With SCAN+rVV10, we obtain for orthorhombic Mg2CdSe3 [Cmc21, #36] (remark: doubtful: it includes the strain energy of another functional's geometry) an energy of mixing from CdSe and MgSe in the P63mc structure of 0.646 meV/atom.